First-principles data

DFT-r2SCAN gives an O atom (bonded to 2 Ga and 1 Zn; 3.56 Å from the defect) at an O vacancy (charge +2; the missing O was bonded to 1 Ga and 2 Zn; nearest metals Ga at 2.0 Å, Ga at 3.0 Å, Zn at 3.0 Å, Zn at 3.0 Å and Ga at 3.1 Å) in amorphous InGaZnO4 (cooled at 270 K/ps) (remark: such values missed their lab check; a learned potential made the glass; includes a lasting rearrangement of the glass) a ¹⁷O C_Q of 3.68 MHz and a η (EFG) of 0.76.
DFT-r2SCAN gives an O atom (bonded to 2 In and 2 Zn; 3.20 Å from the defect) at an O vacancy (charge 0; the missing O was bonded to 2 In and 2 Zn; nearest metals Zn at 1.5 Å, In at 1.9 Å, In at 2.4 Å, Zn at 2.6 Å and Zn at 3.0 Å) in amorphous In-Zn-O with In:Zn = 1:3 (remark: such values missed their lab check; a learned potential made the glass; it may ionize in a larger cell; includes a lasting rearrangement of the glass; the sign means little, as η is near 1) a ¹⁷O C_Q of -2.95 MHz and a η (EFG) of 0.94.
DFT-r2SCAN predicts that an O atom (bonded to 1 In and 2 Zn at 1.85 to 2.11 Å) in amorphous multicomponent oxide with In, Ga and Zn cations in a mole ratio of 2:1:2 (pristine, quenched model 4) (remark: such values missed their lab check; a learned potential made the glass) has a ¹⁷O C_Q of 5.26 MHz and a η (EFG) of 0.77.
DFT-r2SCAN predicts that an O atom (bonded to 4 In; 3.72 Å from the defect) at an O vacancy (charge 0; the missing O was bonded to 3 In; nearest metals In at 1.8 Å, In at 2.3 Å, In at 2.3 Å, In at 3.1 Å and In at 3.6 Å) in amorphous In-Ga-Zn oxide (In:Ga:Zn = 10:1:1) (remark: such values missed their lab check; a learned potential made the glass; it may ionize in a larger cell; the sign means little, as η is near 1) has a ¹⁷O C_Q of -2.53 MHz and a η (EFG) of 0.92.
r²SCAN with semicore states predicts that an O atom (bonded to 2 In, 1 Ga and 1 Zn at 1.92 to 2.31 Å) in amorphous In-Ga-Zn oxide (In:Ga:Zn = 3:1:2) (defect-free, quenched sample 4) (remark: such values missed their lab check; a learned potential made the glass; the sign means little, as η is near 1) has a ¹⁷O C_Q of 2.61 MHz.
LAK on r²SCAN geometries predicts that an O atom (bonded to 1 In, 2 Ga and 1 Zn; 3.41 Å from the defect) at interstitial H (charge -1; as a hydroxyl; nearest metals Zn at 2.5 Å, In at 2.6 Å, In at 2.6 Å, Zn at 2.9 Å and Ga at 3.0 Å) in amorphous multicomponent oxide with In, Ga and Zn cations in a mole ratio of 2:2:1 (remark: such values missed their lab check; a learned potential made the glass; metals trap two of the electrons, and in HSE06 such forms are almost never as stable as charge +1; includes a lasting rearrangement of the glass) has a ¹⁷O C_Q of 4.23 MHz.
HSE06 on r²SCAN geometries gives an O atom (bonded to 1 In and 3 Zn at 1.95 to 2.11 Å) in amorphous In-Zn oxide (In:Zn = 1:1) (defect-free, quenched sample 3) (remark: such values missed their lab check; a learned potential made the glass) a ¹⁷O C_Q of 2.97 MHz.
HSE06 on r²SCAN geometries gives an O atom (bonded to 3 Ga; 3.03 Å from the defect) at interstitial H (charge +1; as a hydroxyl; nearest metals Ga at 2.4 Å, Ga at 2.5 Å, Ga at 2.6 Å, Ga at 2.6 Å and Ga at 2.7 Å) in amorphous Ga2O3 (remark: such values missed their lab check; a learned potential made the glass) a ¹⁷O C_Q of 5.97 MHz.
HSE06 on r²SCAN geometries predicts that an O atom (bonded to 3 In and 1 Zn; 3.27 Å from the defect) at interstitial H (charge -1; as H on metal; nearest metals Zn at 1.7 Å, In at 2.0 Å, In at 3.0 Å, Zn at 3.1 Å and In at 3.5 Å) in amorphous multicomponent oxide with In, Ga and Zn cations in a mole ratio of 5:1:3 (remark: such values missed their lab check; a learned potential made the glass; usually not the lowest form at this charge) has a ¹⁷O C_Q of 3.67 MHz.
DFT-r2SCAN gives an O atom (bonded to 3 In and 1 Zn; 3.88 Å from the defect) at interstitial H (charge -1; as H on metal; nearest metals In at 1.8 Å, Zn at 2.3 Å, In at 2.8 Å, Zn at 3.0 Å and Zn at 3.1 Å) in amorphous multicomponent oxide with In, Ga and Zn cations in a mole ratio of 4:2:3 (remark: such values missed their lab check; a learned potential made the glass; usually not the lowest form at this charge) a ¹⁷O C_Q of -1.94 MHz and a η (EFG) of 0.64.
LAK on r²SCAN geometries gives an O atom (bonded to 3 In; 3.41 Å from the defect) at interstitial H (charge -1; as H on metal; nearest metals In at 2.1 Å, In at 2.2 Å, In at 2.2 Å, In at 2.9 Å and Zn at 2.9 Å) in amorphous In-Ga-Zn oxide (In:Ga:Zn = 5:1:6) (remark: such values missed their lab check; a learned potential made the glass; usually not the lowest form at this charge) a ¹⁷O C_Q of 3.09 MHz.
HSE06 on r²SCAN geometries predicts that an O atom (bonded to 3 In and 1 Zn; 2.78 Å from the defect) at interstitial H (charge -1; as a hydroxyl; nearest metals In at 2.5 Å, In at 2.6 Å, In at 2.6 Å, Ga at 2.9 Å and In at 3.0 Å) in amorphous multicomponent oxide with In, Ga and Zn cations in a mole ratio of 1:2:1 (remark: such values missed their lab check; a learned potential made the glass; it may ionize in a larger cell; metals trap two of the electrons, and in HSE06 such forms are almost never as stable as charge +1; includes a lasting rearrangement of the glass) has a ¹⁷O C_Q of 2.23 MHz.
HSE06 on r²SCAN geometries predicts that an O atom (bonded to 2 In, 1 Ga and 1 Zn; 3.04 Å from the defect) at an O vacancy holding two H (charge 0; as two H on metals; the missing O was bonded to 1 In and 3 Zn; nearest metals Zn at 1.9 Å, Zn at 2.1 Å, In at 2.1 Å, Zn at 2.8 Å and Zn at 3.3 Å) in amorphous multicomponent oxide with In, Ga and Zn cations in a mole ratio of 3:1:1 (remark: such values missed their lab check; a learned potential made the glass) has a ¹⁷O C_Q of 2.36 MHz.
HSE06 on r²SCAN geometries gives an O atom (bonded to 1 Ga and 2 Zn; to 1 Ga and 3 Zn without the defect; 3.08 Å from the defect) at an O vacancy (charge +2; the missing O was bonded to 2 Ga and 2 Zn; nearest metals Ga at 2.1 Å, Zn at 2.4 Å, Zn at 2.8 Å, Ga at 3.0 Å and Zn at 3.4 Å) in amorphous Ga-Zn-O with Ga:Zn = 1:2 (remark: such values missed their lab check; a learned potential made the glass; includes a lasting rearrangement of the glass) a ¹⁷O C_Q of 2.99 MHz.
HSE06 on r²SCAN geometries predicts that an O atom (bonded to 1 In, 1 Ga and 2 Zn; 3.28 Å from the defect) at an O vacancy (charge 0; the missing O was bonded to 1 In and 2 Ga; nearest metals In at 1.5 Å, Ga at 1.7 Å, Ga at 2.8 Å, Zn at 3.2 Å and Zn at 3.3 Å) in amorphous In-Ga-Zn oxide (In:Ga:Zn = 2:1:1) (remark: such values missed their lab check; a learned potential made the glass) has a ¹⁷O C_Q of 2.79 MHz.
LAK on r²SCAN geometries gives an O atom (bonded to 2 In, 1 Ga and 1 Zn; 2.81 Å from the defect) at an O vacancy holding one H (charge -1; as H on metal; the missing O was bonded to 1 Ga and 2 Zn; nearest metals Zn at 1.6 Å, Zn at 1.9 Å, Ga at 2.0 Å, Zn at 2.9 Å and Ga at 3.3 Å) in amorphous multicomponent oxide with In, Ga and Zn cations in a mole ratio of 1:1:2 (remark: such values missed their lab check; a learned potential made the glass; it may ionize in a larger cell; metals trap two of the electrons, and in HSE06 such forms are almost never as stable as charge +1) a ¹⁷O C_Q of 3.70 MHz.